Simulation summary

HISS run on TiTaMo2 [P4mm], (110) surface, 6.7 Å film finished: E_vac − E_F = 4.78 eV